At the r2SCAN-D4//ωB97X-D3(BJ) level, the gas-phase dissociative ionization e⁻ + AlH(NHtBu) → AlH + NHtBu⁺ (rearranged) + 2 e⁻ (remark: not checked against measurements) shows a thermochemical threshold energy at 0 K of 8.01 eV.
At the r2SCAN+rVV10 level, ZrCl4/O-terminated TiN(111), O filling the next N layer, one in three O bearing H (adsorbed as the whole molecule, 1.08 per square nanometre) (remark: not checked against measurements; an idealized termination) shows an adsorption energy (negative if bound) of -1.35 eV.
At the r2SCAN meta-GGA level, C_Al in wurtzite AlN in P6_3mc, no. 186 (net charge -1 e) shows a Bader charge of Al (mean over 2 atoms 3.2 Å from the defect's centre) of 2.40 e, a Bader charge of N (one atom 3.5 Å from the defect's centre) of -2.40 e, a Bader charge of Al (one atom 3.9 Å from the defect's centre) of 2.40 e, a Bader charge of Al (mean over 2 atoms 4.0 Å from the defect's centre) of 2.40 e and a Bader charge of N (one atom 5.2 Å from the defect's centre) of -2.40 e.
At the DFT (PBEsol) level, the band of the antisymmetric Si-Cl stretch of Cl bonded to Si (mixed with the skeletal bend at Si bonded to C, two Cl and O; one mode per cell) at the reacting site after the step O-H* + Si(nPr)Cl3 → O-Si(nPr)Cl2* + HCl on a-SiO2 surface at a coverage of 4.1 OH/nm² (supercell cross-section 1.5 nm²) (remark: not checked against measurements; one small patch, and a learned potential made the glass; the product may have lower forms; rough, from few k-points) shows an infrared intensity (per cell, summed over both in-plane directions) of 73 km/mol.